First-principles data

## orthorhombic BaTiO3
DFT (PBEsol) results
frequency of the lowest Γ-point optical mode (negative values denote imaginary frequencies): -74.08 cm⁻¹
mean clamped-ion dielectric constant: 6.055
n_∞ (orientational average): 2.461
measured: refractive index = 2.395 (orthorhombic, at 589 nm, least principal value); BaTiO3 (P4mm): electronic permittivity = 5.76 (square of refractive index)

## tetragonal LaOs2Zn2C (lanthanum osmium zinc carbide) (space group P4/mmm, No. 123)
HSE06 hybrid DFT results
frequency of the lowest Γ-point optical mode (negative values denote imaginary frequencies): 99.75 cm⁻¹

## 4H-Ge
BLYP results
frequency of the lowest Γ-point optical mode (negative values denote imaginary frequencies): 47.51 cm⁻¹

## tetragonal intermetallic Co4CuIn5 (space group P4/mmm, No. 123)
PET-OMat-S (machine-learned potential) results
frequency of the lowest Γ-point optical mode (negative values denote imaginary frequencies): 48.11 cm⁻¹

## tetragonal intermetallic SrNiCoSn2 (space group P4/nmm, No. 129)
PET-OMat-S (machine-learned potential) results
frequency of the lowest Γ-point optical mode (negative values denote imaginary frequencies): -28.52 cm⁻¹

## trigonal PbCdSe2 (lead cadmium selenide) (space group P3m1, No. 156)
DFT (PBEsol) results
frequency of the lowest Γ-point optical mode (negative values denote imaginary frequencies): 13.91 cm⁻¹

## cubic WGaI6 (tungsten gallium iodide) (space group F-43m, No. 216)
PET-MAD-S 1.6 (machine-learned potential) results
frequency of the lowest Γ-point optical mode (negative values denote imaginary frequencies): -72.91 cm⁻¹

## C6H2F4O2 (space group P21/c), +3% biaxial strain in the (010) plane, other dimensions held
HSE06+D3(BJ) results
frequency of the lowest Γ-point optical mode (negative values denote imaginary frequencies): 31.06 cm⁻¹

## tetragonal Zn3SeTe2 (space group I-4m2, No. 119)
DFT-LDA results
frequency of the lowest Γ-point optical mode (negative values denote imaginary frequencies): 44.18 cm⁻¹

## monoclinic ZrTi6C2N5 (space group Cm, No. 8)
PET-OMat-S (machine-learned potential) results
frequency of the lowest Γ-point optical mode (negative values denote imaginary frequencies): 169.0 cm⁻¹

## triclinic Zr3CrSi4C8 (space group P1, No. 1)
SevenNet-l3i5 (machine-learned potential) results
frequency of the lowest Γ-point optical mode (negative values denote imaginary frequencies): 114.6 cm⁻¹

## hexagonal ordered NaHgGe0.5Sn0.5 (space group P-6m2, No. 187)
PBEsol+SOC results
frequency of the lowest Γ-point optical mode (negative values denote imaginary frequencies): -46.17 cm⁻¹

## rhombohedral intermetallic Sc4PdAu2Ga (space group R-3m, No. 166)
DFT (PBEsol) results
frequency of the lowest Γ-point optical mode (negative values denote imaginary frequencies): 36.75 cm⁻¹

## TiW2TaC4 (space group P2/m)
PET-OMat-S (machine-learned potential) results
frequency of the lowest Γ-point optical mode (negative values denote imaginary frequencies): -138.8 cm⁻¹

## rhombohedral Cd4SnSe5 (cadmium tin selenide) (space group R-3m, No. 166)
MACE-MPA-0 (machine-learned potential) results
frequency of the lowest Γ-point optical mode (negative values denote imaginary frequencies): 25.13 cm⁻¹

## tetragonal intermetallic CrPt4Zn (space group P4/mmm, No. 123)
DFT (PBEsol) results
remark: not the ground state
frequency of the lowest Γ-point optical mode (negative values denote imaginary frequencies): 63.11 cm⁻¹

## TaNiGe (space group Imm2)
SevenNet-0 (machine-learned potential) results
frequency of the lowest Γ-point optical mode (negative values denote imaginary frequencies): 54.22 cm⁻¹

## trigonal BaTlO6I (space group P312, No. 149)
MACE-MPA-0 (machine-learned potential) results
frequency of the lowest Γ-point optical mode (negative values denote imaginary frequencies): 56.65 cm⁻¹

## rhombohedral KLiTlSb (potassium lithium thallium antimonide) (space group R3m, No. 160)
PET-OMAD-S (machine-learned potential) results
frequency of the lowest Γ-point optical mode (negative values denote imaginary frequencies): 75.28 cm⁻¹

## Y3Se2S2 (space group C2/m)
MACE-MPA-0 (machine-learned potential) results
frequency of the lowest Γ-point optical mode (negative values denote imaginary frequencies): 80.12 cm⁻¹

## hexagonal AgInAl2O4 (silver indium aluminum oxide) (space group P-6m2, No. 187)
MACE-MPA-0 (machine-learned potential) results
frequency of the lowest Γ-point optical mode (negative values denote imaginary frequencies): 53.88 cm⁻¹

## hexagonal PdS (palladium sulfide) (space group P63/mmc, No. 194), -2% biaxial strain in the (0001) plane
r2SCAN meta-GGA results
frequency of the lowest Γ-point optical mode (negative values denote imaginary frequencies): 96.56 cm⁻¹

## Zr2Sn (space group P63/mmc)
DFT (PBEsol) results
frequency of the lowest Γ-point optical mode (negative values denote imaginary frequencies): 71.31 cm⁻¹

## Ta7Ir (space group Im-3m)
HSE06 hybrid DFT results
frequency of the lowest Γ-point optical mode (negative values denote imaginary frequencies): 73.50 cm⁻¹

## tetragonal Ti4CoNi3Ge4 (titanium cobalt nickel germanide) (space group I-42m, No. 121)
PET-OMat-S (machine-learned potential) results
frequency of the lowest Γ-point optical mode (negative values denote imaginary frequencies): 110.8 cm⁻¹

## cubic Li2Ti3TaO8 (lithium titanium tantalum oxide) (space group P4332, No. 212)
PET-OMat-S (machine-learned potential) results
frequency of the lowest Γ-point optical mode (negative values denote imaginary frequencies): 77.04 cm⁻¹

## monoclinic ordered Ga2.5Al0.5N2As (space group Cm, No. 8)
PET-OMat-S (machine-learned potential) results
frequency of the lowest Γ-point optical mode (negative values denote imaginary frequencies): 68.62 cm⁻¹

## rhombohedral ordered HgS0.2Se0.2Te0.6 (space group R3m, No. 160)
PET-OMAD-S (machine-learned potential) results
frequency of the lowest Γ-point optical mode (negative values denote imaginary frequencies): 13.27 cm⁻¹

## monoclinic CsIBr6 (space group C2/m, No. 12)
DFT (PBEsol) results
frequency of the lowest Γ-point optical mode (negative values denote imaginary frequencies): -38.21 cm⁻¹

## trigonal intermetallic AgLi2LaBi2 (space group P-3m1, No. 164)
PET-OMAD-S (machine-learned potential) results
frequency of the lowest Γ-point optical mode (negative values denote imaginary frequencies): 32.99 cm⁻¹

## hexagonal YGaGe (yttrium gallium germanide) (space group P63/mmc, No. 194)
PET-OMAD-S (machine-learned potential) results
frequency of the lowest Γ-point optical mode (negative values denote imaginary frequencies): -56.35 cm⁻¹

## tetragonal SrLaRu2Si2 (strontium lanthanum ruthenium silicide) (space group P4mm, No. 99)
DFT (PBEsol) results
frequency of the lowest Γ-point optical mode (negative values denote imaginary frequencies): 102.5 cm⁻¹